Calculated properties

Formula; Symmetry; System; Method; Net magnetic moment [μB/atom]
CoNi4Cu2; C2/m; -; OFR2; 0.55
VCo; Pm3̄m; uniaxial strain ε = +3% along [111]; DFT-PBEsol; 0.93
VHfTaTe₆; R3; -; rev-vdW-DF2; 0.19
FePt₂Ni; P4/mmm; -; DFT (r2SCAN); 1.29